DFT results

crystal & symmetry & case & method & magnetic moment per atom [Bohr magnetons per atom] \\
\hline
Co$_3$Ni & Pm$\bar{3}$m & at p = 6 GPa & revTPSS & 1.40 \\